Simulation summary

Task: estimate the HSE06-D3(BJ)//r²SCAN+rVV10 with a CCSD(T) cluster correction result for the etch step (*Si)2(*SiH)Si• + CH3F(g) → (*Si)2(*SiH)SiF + CH3(g) (the dangling bond taking F from CH3F) on Si(100)-(2×1):H with one H per dimer atom (1.18 nm² cell) (remark: not checked against measurements).
Answer: reactant adsorption energy (negative if bound) -0.20 eV, reaction energy from separated reactants to separated products -0.99 eV, E(adsorbed products) − E(separated reactants) -1.12 eV and desorption energy of the gas-phase product 0.13 eV